Computed values

With rVV10, we obtain for Ni3S2 in R32 a longitudinal speed of sound of 5.76 km/s, a transverse speed of sound of 3.00 km/s and a Debye temperature of 416 K.
With HSE06+D3, we obtain for hexagonal Sc3In a Debye temperature of 393 K. Experimentally, it has a Debye temperature of 343 K (from elastic constants, sound velocity).
With PBE+D3, we obtain for KLuW2O8 in C2/c a highest phonon at Γ with LO-TO splitting of 916 cm⁻¹.
With HSE06+D3, we obtain for wolframite nickel(II) tungstate (remark: D3 may have made this false; the highest of several in any direction) a LO phonon at Γ of 934 cm⁻¹.